Calculated properties

Formula; System; Theory; Remark; Result
Si(111) with a full layer of Cl, one on each top Si atom; etch step Cl2(g) → Cl (held as an anion, near the surface but with no covalent bond to it) + Cl (on its neighbour Si and a further Si), with the surface's Si-Si parted (the first reaction of Cl2 near the Si-Si back bond of (*Si)3SiCl), surface area of 1.15 nm² per cell; HSE06-D3(BJ)//r2SCAN+rVV10 with a ωB97M-V cluster correction; "r2SCAN+rVV10 missed its lab check on barriers; another bond may react more easily"; "E(TS) − E(adsorbed state) 2.06 eV; TS energy relative to separated reactants 1.93 eV; reverse activation barrier, E_a,rev 0.17 eV; highest overall barrier between any state and a later state on the energy profile 2.06 eV"
α-cristobalite SiO2(101) with 4.9 single silanols per nm²; etch step (*O)3SiF + H2O(g) + H2O(g) → (*O)2SiF(OH) + *OH + H2O(g) (H2O breaking the Si-O back bond, with a second H2O as the proton's relay), 1.63 nm² cell; RPBE//r2SCAN+rVV10; r2SCAN+rVV10 missed its lab check on barriers; "E_act (adsorbed reactants → TS) 1.72 eV; barrier height relative to the separated reactants 1.28 eV; E_a,rev (from adsorbed products) 0.33 eV"
clean Ge(001)-2×1 terminated by a monolayer of Si; "reaction Ge2H6(g) → GeH3* + GeH3* (dissociative adsorption; the two halves go to facing atoms of two dimer rows) at whichever two nearby dimer atoms give the lowest path (bare Si and bare Si), A = 2.56 nm² per surface cell"; r2SCAN+rVV10; "this method missed its lab check on barriers; a state with two lone dangling bonds may have a lower, spin-polarized form"; "barrier height referenced to the adsorbed state 0.58 eV; transition state energy with respect to the isolated reactants -0.11 eV; barrier for the reverse reaction 2.25 eV; energetic span δE, max(E_j − E_i) with state j after state i 0.58 eV"
otherwise H-covered 4H-SiC(11-20); "reaction PH3(g) → PH2* + H* (dissociative adsorption; PH2 goes to the Si atom and H to the C atom) at two bonded surface atoms (bare Si and bare C), 1.07 nm² cell"; r2SCAN+rVV10; this method missed its lab check on barriers; "barrier height referenced to the adsorbed state 0.59 eV; transition state energy with respect to the isolated reactants -0.32 eV; barrier for the reverse reaction 2.73 eV"
clean (0001) facet of α-Al₂O₃; etch step NF3(g) → F (on 1 Al) + NF2 (on 1 O) (NF3 breaking its N-F bond), surface area of 1.37 nm² per cell; rev-vdW-DF2//r2SCAN+rVV10; "not checked against measurements; a lower path may exist"; "E(TS) − E(adsorbed state) 0.30 eV; TS energy relative to separated reactants -0.16 eV; reverse activation barrier, E_a,rev 1.60 eV; highest overall barrier between any state and a later state on the energy profile 0.30 eV"
otherwise H-covered Ge(001)-2×1; reaction SnH4(g) → SnH3* + H* (dissociative adsorption) at the two atoms of one dimer (bare Ge and bare Ge), 2.56 nm² cell; RPBE//r2SCAN+rVV10; r2SCAN+rVV10 missed its lab check on barriers; "barrier height referenced to the adsorbed state 0.04 eV; transition state energy with respect to the isolated reactants 0.20 eV; barrier for the reverse reaction 1.48 eV; energetic span δE, max(E_j − E_i) with state j after state i 0.20 eV"
β-Si₃N₄(0001) surface terminated with 6.0 OH nm⁻² and 6.0 NH nm⁻²; reaction O-H* + HfCp(OMe)3 → O-Hf(C5H5)(OMe)2* + MeOH (HfCp(OMe)3 = (cyclopentadienyl)trimethoxohafnium), A = 1.50 nm² per cell; HSE06-D3(BJ)//r2SCAN+rVV10; "r2SCAN+rVV10 missed its lab check on barriers; the slab has a lower form"; "surface reaction barrier starting from the adsorbed state 0.28 eV; TS energy relative to separated reactants -0.92 eV"
TiN(100) (clean surface); reaction Ru(PhEt)(Et-chd) → Ru(PhEt)* + Et-chd* (Ru(PhEt)(Et-chd) = (1-ethyl-1,4-cyclohexadiene)(ethylbenzene)ruthenium), A = 1.16 nm² per cell; optB88-vdW//r2SCAN+rVV10; "r2SCAN+rVV10 missed its lab check on barriers; a lower path may exist; a lower, reacted state exists; crowded by its periodic images; other bonds change too; the saddle may be that of another motion"; surface reaction barrier starting from the adsorbed state 1.29 eV
hydroxylated monoclinic-phase HfO₂ (1̄11), OH site density 2.3 per nm² terminal plus 2.3 per nm² bridging; reaction O-H* + Hf(NEtMe)4 → O-Hf(NEtMe)3* + HNEtMe (first ligand exchange), A = 1.31 nm² per surface cell; RPBE//r2SCAN+rVV10; "r2SCAN+rVV10 missed its lab check on barriers; a lower path may exist"; "barrier height referenced to the adsorbed state 0.21 eV; transition state energy with respect to the isolated reactants 1.73 eV; E_a,rev (from adsorbed products) 0.86 eV"